Crystal & Symmetry & Case & Theory & Result \\
\hline
SnGeSi & Pmm2, no. 25 & -1.5% uniaxial strain along [001] & GGA-PBEsol & density of states within about 0.4 eV of the Fermi level 0.107 states/eV per atom; energy relative to the unstrained cell 1.151 meV/atom; uniaxial stress, positive in tension -1.008 GPa \\
Nb₂MnCo₃ & P6₃/mmc, no. 194 & - & GGA-PBEsol & density of states within about 0.4 eV of the Fermi level 1.300 states/eV per atom; spin polarisation near the Fermi level 4.27 %; largest spin moment on one atom 1.003 μB \\